Relaxed structures from a DFT study of Ta on Ti's site in TiO2 (P42/mnm)

They can include metastable forms, forms that only their symmetry keeps from distorting, and reference structures, such as a clean host or a free molecule. Many lattices were held, and may come from another functional. Learned potentials proposed many of the starting structures, and made any amorphous part.

A supercell with the defect (96 O, 1 Ta and 47 Ti atoms, net moment 1 μB), relaxed in HSE06:
144
Lattice="0 9.1924 8.8595 9.1924 0 -8.8595 0 9.1924 -8.8595" pbc="T T T"
O 7.802 7.801 -14.757
O 8.304 5.488 -13.291
O 5.487 8.303 -13.291
O 8.309 10.096 -13.291
Ti 6.894 6.895 -13.191
O 7.796 7.796 -11.828
Ti 4.649 9.222 -11.786
O 6.006 10.591 -11.811
O 7.782 12.389 -11.815
O 8.304 5.489 -10.335
O 5.489 8.304 -10.335
O 3.704 10.09 -10.335
O 8.311 10.106 -10.349
Ti 6.939 11.496 -10.326
O 5.483 12.888 -10.333
O 8.304 14.681 -10.335
Ti 6.894 6.894 -10.249
O 7.786 3.195 -8.864
O 5.966 5.965 -8.928
O 3.197 7.785 -8.864
O 7.824 7.825 -8.928
O 1.406 10.599 -8.855
O 6.006 10.596 -8.859
O 3.191 12.384 -8.854
O 7.793 12.388 -8.862
Ti 4.604 4.593 -8.847
Ti 9.172 4.569 -8.845
Ti 4.577 9.18 -8.845
O 8.296 0.899 -7.381
Ti 6.872 2.212 -7.375
O 5.483 3.703 -7.383
O 3.703 5.483 -7.383
O 8.308 5.477 -7.384
Ti 2.222 6.875 -7.376
Ti 6.897 6.894 -7.384
O 0.9 8.297 -7.383
O 5.478 8.309 -7.383
O 3.696 10.09 -7.383
O 8.305 10.084 -7.384
Ti 2.303 11.496 -7.389
Ti 6.816 11.485 -7.374
O 5.49 12.887 -7.383
O 8.302 14.677 -7.384
Ta 6.898 16.091 -7.384
O 5.997 1.402 -5.908
O 3.187 3.187 -5.902
O 7.785 3.195 -5.902
Ti 4.595 4.602 -5.932
Ti 9.172 4.563 -5.905
O 1.403 5.997 -5.91
O 3.195 7.785 -5.902
Ti 0.027 9.226 -5.886
Ti 4.574 9.18 -5.907
Ti 9.184 9.198 -5.934
O 1.406 10.599 -5.911
O 6.005 10.596 -5.907
O 3.191 12.383 -5.911
O 7.792 12.387 -5.905
Ti 4.565 13.774 -5.885
O 5.988 15.18 -5.899
O 5.966 5.965 -5.839
O 7.825 7.825 -5.838
Ti 6.894 6.894 -4.519
O 3.701 0.897 -4.427
Ti 6.901 2.34 -4.418
O 0.897 3.702 -4.428
O 5.482 3.686 -4.417
O 3.686 5.482 -4.417
O 8.303 5.488 -4.431
Ti 2.342 6.91 -4.419
O 0.904 8.309 -4.431
O 5.489 8.303 -4.431
O 3.703 10.089 -4.431
O 8.311 10.106 -4.417
Ti 2.302 11.49 -4.409
Ti 6.935 11.506 -4.423
O 0.897 12.895 -4.431
O 5.484 12.889 -4.432
O 3.696 14.675 -4.432
Ti 4.594 4.592 -2.965
O 1.399 6.006 -2.951
O 3.197 7.782 -2.955
Ti 0.003 9.192 -2.957
Ti 4.656 9.221 -2.964
O 1.409 10.601 -2.959
O 6.006 10.591 -2.956
O 3.19 12.382 -2.959
O 7.783 12.39 -2.951
Ti 0.03 13.846 -2.966
Ti 4.599 13.781 -2.955
O 1.399 15.198 -2.956
O 5.995 15.187 -2.968
O 3.198 16.975 -2.951
O 3.19 3.19 -2.948
Ti 0.028 4.651 -2.929
O 5.995 5.995 -2.939
O 7.797 7.797 -2.938
Ti 6.894 6.894 -1.578
Ti 2.298 2.301 -1.508
O 0.897 3.703 -1.476
O 3.695 5.483 -1.473
Ti 2.303 6.928 -1.468
O 0.914 8.31 -1.489
O 5.488 8.304 -1.476
O 3.703 10.089 -1.479
O 8.308 10.096 -1.474
Ti 2.296 11.489 -1.467
Ti 6.909 11.522 -1.468
O 0.897 12.895 -1.479
O 5.482 12.878 -1.488
O 3.687 14.674 -1.489
Ti 2.349 16.09 -1.469
O 0.904 17.502 -1.474
Ti 0.036 0.023 -0.033
Ti 4.575 4.573 -0.034
O 1.404 6.006 0
O 5.988 5.988 -0.008
O 3.195 7.793 -0.002
O 7.802 7.802 -0.009
Ti -0.001 9.19 0.013
Ti 4.543 9.195 -0.019
O 1.41 10.602 -0.007
O 5.999 10.596 0.002
O 3.187 12.379 -0.006
Ti 0.009 13.747 -0.02
O 1.404 15.191 0.003
O 0.897 3.696 1.477
O 3.694 5.49 1.478
Ti 2.277 6.82 1.486
O 0.891 8.304 1.476
O 5.484 8.302 1.476
O 3.697 10.088 1.476
Ti 2.301 11.494 1.47
O 0.896 12.89 1.476
O 1.403 6.006 2.954
O 3.193 7.793 2.955
Ti 4.551 9.194 2.987
O 1.41 10.602 2.959
Ti 0.011 13.751 2.986
Ti 2.301 6.937 4.438
O 0.914 8.31 4.443
Ti 2.297 11.488 4.409
Ti 0.003 9.193 5.895
O 1.409 10.602 5.912
